DFT results

PBEsol gives HgCdSeTe (R3m, rhombohedral) a mean atomic volume of 31 Å^3/atom.